Calculated properties

Within PBEsol + non-self-consistent spin-orbit coupling on rescaled r2SCAN geometries, a self-supporting film (orientation (110), thickness 1.09 nm) of iridium in Fm-3m, cubic (8 atomic layers, with 9.5 H atoms/nm² adsorbed in an ordered layer on the top face, 300 K, current along [1-10]) (remark: not checked against measurements; for the clean film: a lower magnetic state may have been missed; for the clean film: functionals differ widely on its moments) is found to have a ratio to the clean film's ballistic conductance (along the same crystal direction) of 1.11.

A self-supporting film (orientation (001), thickness 0.78 nm) of moly disilicide in I4/mmm, tetragonal (6 atomic layers, both faces Si-terminated and cut 1.29 Å above the next Mo layer, with 9.7 O atoms/nm² adsorbed in an ordered layer on the top face, 300 K, current along [010]) was studied in PBEsol on rescaled r2SCAN geometries (remark: not checked against measurements; partly reconstructed from the ideal cut; for the clean film: very sensitive to the Fermi level), where its ratio to the clean film's ballistic conductance (along the same crystal direction) equals 0.775.